First-principles data

| compound | space group | theory | average volume per atom [Å^3/atom] |
|---|---|---|---|
| TlTaF8 | C2/c, #15 | r²SCAN+rVV10 | 14.7 |
| MgWN2 | P-6m2, #187 | DFT (r2SCAN) | 9.8 |
| Ba15CuW7ReO40 | Cm, #8 | hybrid DFT (HSE06) | 15.3 |
| MgNi26Pd2In8Ga3N8 | Pm | DFT (r2SCAN) | 11.8 |
| Sc6RuTe2 | P-62m, #189 | DFT (LDA) | 20.6 |
| V5Mn4Fe2 | P4/mmm, #123 | DFT (r2SCAN) | 12.9 |
| Sm2Ta2O7Cl2 | C2/m, #12 | DFT (r2SCAN) | 14.4 |
| WSi2N4 | P6_3/mmc, #194 | r²SCAN+rVV10 | 10.4 |